First-principles data

Task: estimate the r2SCAN meta-GGA result for the (110) surface of LaSO [Cmce] (5.4 Å film).
Answer: IP 4.2 eV

Q: What does vdW-DF give for the (1 0 0) facet of Cd₂MgSSe₂ [Imm2] (12.6 Å thick film)?
A: The IP is 6.0 eV.

Q: What does WC give for the (101̄1) facet of HfMgO₃ [R3̄] (13.1 Å thick film)?
A: The IP is 6.1 eV.

Q: What does DFT-LDA give for an ultrathin sheet of PdN₂O₆ [P2₁/c] (2 monolayers)?
A: The IP is 7.2 eV.

Task: estimate the r2SCAN+D3(BJ) result for the (100) surface of MgZn2Se3 [I-4m2] (8.1 Å film).
Answer: IP 6.2 eV

Q: What does HISS give for the (110) surface of RbK4F5 [C2/m] (10.8 Å film)?
A: The IP is 7.6 eV.

Task: estimate the r2SCAN meta-GGA result for the (1 0 0) facet of Tl₅Br₄I [C2/m] (13.5 Å thick film).
Answer: IP 5.6 eV

Q: What does MS2 give for an ultrathin sheet of CdI2-type HfS₂ (3 monolayers)?
A: The IP is 6.6 eV.

Task: estimate the HSEsol result for W_Mo (site 2 of 4) in a sheet of Mo₄TiS₈Se₂ (site fraction 1/8) (remark: doubtful).
Answer: IP 6.0 eV

Task: estimate the HISS result for the (100) surface of HfFeNiSi2 [I-4m2] (3.7 Å film).
Answer: IP 4.2 eV

Q: What does DFT (PBEsol) give for the (1 1 0) facet of Ga₂NP [Pmc2₁] (15.2 Å thick film)?
A: The IP is 5.3 eV.

Task: estimate the PBEsol+D3(BJ) result for the (1 0 0) facet of AuAsO₄ [I4̄] (6.0 Å thick film).
Answer: IP 7.6 eV

Task: estimate the DFT-LDA result for the (112̄0) facet of ScRbS₂ [R3̄m] (7.6 Å thick film).
Answer: IP 4.7 eV

Q: What does PBEsol+D3(BJ) give for the (0 0 1) facet of SrSeO₃ [P2₁/m] (6.2 Å thick film)?
A: The IP is 5.6 eV.

Task: estimate the DFT (PBEsol) result for the (010) surface of imiterite (Ag2HgS2) [P21/c] (7.9 Å film).
Answer: IP 5.2 eV

Q: What does r2SCAN meta-GGA give for Mo_Se× (site 3 of 4) in a sheet of Mo₃WSe₄Te₄ (simulation box of 72 atoms) (remark: doubtful)?
A: The IP is 4.8 eV.

Q: What does HISS give for the (10-10) surface of Cd3S2Te [P63mc] (3.7 Å film)?
A: The IP is 5.8 eV.

Q: What does r2SCAN+D3(BJ) give for the (1 1 0) facet of CsCl-type CsH [Pm3̄m] (15.8 Å thick film)?
A: The IP is 3.0 eV.

Task: estimate the HSE06 hybrid DFT result for the (1 0 0) facet of AgBaSb [I4₁md] (4.7 Å thick film).
Answer: IP 2.6 eV

Task: estimate the PBEsol+D3(BJ) result for the (010) surface of CsK2Br3 [Immm] (3.4 Å film).
Answer: IP 5.7 eV

Q: What does HISS give for the (11-20) surface of NaO [P63/mmc] (7.4 Å film)?
A: The IP is 4.4 eV.

Task: estimate the DFT (PBEsol) result for the (1 0 0) facet of SrCsCl₃ [P4/mbm] (3.9 Å thick film).
Answer: IP 6.4 eV

Q: What does DFT (PBEsol) give for the (100) surface of Ca2Pb [Pnma] (11.0 Å film)?
A: The IP is 2.8 eV.

Q: What does DFT (PBEsol) give for the (10-10) surface of NaIrS2 [P-3m1] (6.3 Å film)?
A: The IP is 4.9 eV.

Q: What does r2SCAN+D3(BJ) give for the (10-11) surface of α-quartz GeO2 [P3121] (10.3 Å film)?
A: The IP is 7.8 eV.

Q: What does r2SCAN+D4 give for the (11-20) surface of In5N3As2 [R-3m] (5.2 Å film)?
A: The IP is 4.1 eV.

Q: What does HSE06 hybrid DFT give for the (0 1 0) facet of ZnSiO₃ [Pnc2] (3.6 Å thick film)?
A: The IP is 7.2 eV.

Task: estimate the r2SCAN meta-GGA result for the (1 0 0) facet of AgLiSO₄ [I4̄] (5.1 Å thick film).
Answer: IP 6.8 eV

Task: estimate the HSE06 hybrid DFT result for the (010) surface of KAuCdS2 [P2/c] (10.7 Å film).
Answer: IP 5.5 eV

Task: estimate the HSE06+D3 result for an ultrathin sheet of SrHI [P4/nmm] (2 monolayers).
Answer: IP 7.0 eV

Q: What does SG4 give for the (11-20) surface of RbKAg2Te2 [P-3m1] (7.1 Å film)?
A: The IP is 4.3 eV.

Q: What does rVV10 give for the (112̄0) facet of CaGeSeO₆ [P312] (4.9 Å thick film)?
A: The IP is 6.6 eV.